Calculated properties

| Formula | Space group | System | Method | Surface energy [J m-2] |
|---|---|---|---|---|
| Cu3NiO6 | Cmmm | (131) surface | DFT (r2SCAN) | 1.13 |
| ReZn$_{3}$Hg$_{8}$Te$_{12}$ | No. 1 | (110) slab | r2SCAN+rVV10 | 0.31 |